Calculated properties

the reaction SiHCl3* → SiHCl2* + Cl* on Si-terminated PtSi(011) (axes b < a < c) precovered with 6.3 Cl per nm², 1.58 nm² cell by r2SCAN+rVV10//rev-vdW-DF2 (remark: the same calculation in rev-vdW-DF2 missed its lab check on clean surfaces' barriers; the barrier may be too high, as the path starts above the reactants' lowest state; the surface itself rearranges) → E_TS − E_IS, with the adsorbed reactant as initial state 2.47 eV, transition-state level on the energy profile, with the gas-phase reactant as zero 2.13 eV
the reaction BH2N(C(CH3)(NCH3))(CH3)* → BHN(C(CH3)(NCH3))(CH3)* + H* on Cu(111) by optB88-vdW//rev-vdW-DF2 (remark: the same calculation in rev-vdW-DF2 missed its lab check; a lower, chelated state may have been missed) → E_TS − E_IS, with the adsorbed reactant as initial state 0.78 eV